Q: What does DFT (r2SCAN) give for an O atom (neighbours Ga at 1.82 Å (which has 4 O), Ga at 1.88 Å (4 O), In at 2.23 Å (6 O); 1.76 Å from the defect) at an O vacancy (charge +2; the missing O was bonded to 1 In and 2 Ga; nearest metals Ga at 1.9 Å, Ga at 2.3 Å, In at 2.5 Å, In at 3.0 Å and Ga at 3.2 Å) in amorphous mixed oxide of indium, gallium and zinc in the atomic proportions 2:3:1 (remark: such values missed their lab check; a learned potential made the glass)?
A: The ¹⁷O C_Q is 5.45 MHz and the EFG tensor asymmetry is 0.48.

Task: estimate the LAK on r2SCAN geometries result for an O atom (bonded to 3 Ga; 2.66 Å from the defect) at an O vacancy holding one H (charge +1; as H on metal; the missing O was bonded to 3 Ga; nearest metals Ga at 1.9 Å, Ga at 2.0 Å, Ga at 2.3 Å, Ga at 3.4 Å and Ga at 3.4 Å) in amorphous Ga-Zn mixed oxide with a molar Ga-to-Zn ratio of 5:1 (remark: such values missed their lab check; a learned potential made the glass).
Answer: ¹⁷O C_Q 5.13 MHz

Task: estimate the DFT (r2SCAN) result for an O atom (bonded to 3 Ga; 2.79 Å from the defect) at an O vacancy holding one H (charge -1; as H on metal; the missing O was bonded to 1 In and 3 Ga; nearest metals Ga at 1.7 Å, Ga at 1.9 Å, Ga at 2.2 Å, In at 2.5 Å and Ga at 3.4 Å) in amorphous In-Ga mixed oxide with a molar In-to-Ga ratio of 1:2 (remark: such values missed their lab check; a learned potential made the glass; it may ionize in a larger cell; metals trap two of the electrons, and in HSE06 such forms are almost never as stable as charge +1).
Answer: ¹⁷O C_Q -5.00 MHz and EFG tensor asymmetry 0.89